formula, symmetry, measured, functional, result
NiH6C4O6, P21/c, -, r2SCAN+U+rVV10, crystal density 2.38 g/cm³; energy above the convex hull of competing phases 146 meV/atom
silica (SiO₂), "Ama2, no. 40", "SiO2 (amorphous): cohesive energy 1851.5 kJ/mol (298 K, enthalpy of atomisation from thermochemical data); SiO2 (α-tridymite): density 2.27 g/cm³ (298 K)", r2SCAN meta-GGA, crystal density 2.21 g/cm³; energy above the convex hull of competing phases 7 meV/atom; atomisation energy per atom 6.44 eV/atom
In₂SiO₃, "Cmc2₁, no. 36", -, r2SCAN meta-GGA, crystal density 5.13 g/cm³; energy above the convex hull of competing phases 144 meV/atom; atomisation energy per atom 4.89 eV/atom
InCu₅Te₄, "P4/mmm, no. 123", -, r2SCAN+rVV10, crystal density 6.25 g/cm³; energy above the convex hull of competing phases 209 meV/atom; atomisation energy per atom 3.30 eV/atom; DOS at E_F 0.26 per eV per atom